Pd5CuAl4 [P4/mmm]
functional: r2SCAN
imaginary part of the interband dielectric function at 0.5 eV: 41
imaginary part of the interband dielectric function at 0.75 eV: 19
imaginary part of the interband dielectric function at 1 eV: 14
imaginary part of the interband dielectric function at 1.25 eV: 10
imaginary part of the interband dielectric function at 1.5 eV: 14
imaginary part of the interband dielectric function at 2 eV: 6.6